## Nb2S5 [I4/mmm, no. 139], under an applied pressure of 4 GPa
PET-OMAD-S (machine-learned potential) results
volume: 30.5 Å³ per atom